hybrid DFT (HSE06) predicts that a substitutional Ge impurity at the Sb site in aluminum antimonide (space group #216) (charge -1) has an isotropic on-site force constant of Ge of 10.2 eV/Å². DFT-PBEsol predicts that a substitutional Ge impurity at the Si site in β-silicon carbide (neutral) has an isotropic on-site force constant of Ge of 24.0 eV/Å². DFT (r2SCAN) gives Ge on B's site in BN (space group F-43m) (charge +1) an isotropic on-site force constant of Ge of 48.7 eV/Å². hybrid DFT (HSE06) predicts that Ge on In's site in bixbyite In2O3 (space group Ia-3) (S6-symmetric In site, charge +1) has an on-site spring constant k$_{min}$ of germanium in the most compliant direction of 17.1 eV/Å², an on-site force constant of Ge along the intermediate principal axis of 22.6 eV/Å² and an on-site IFC of Ge (stiffest axis) of 22.6 eV/Å². DFT-PBEsol gives Ge on As's site in zinc-blende InAs (space group F-43m) (charge -1) (remark: the host's gap nearly or wholly closes in this functional) an isotropic on-site force constant of Ge of 9.8 eV/Å². DFT (r2SCAN) predicts that a substitutional Ge impurity at the Be site in bromellite (beryllium oxide) (charge +2) has an on-site spring constant k$_{min}$ of germanium in the most compliant direction of 39.3 eV/Å², an on-site force constant of Ge along the intermediate principal axis of 45.3 eV/Å² and an on-site IFC of Ge (stiffest axis) of 45.3 eV/Å².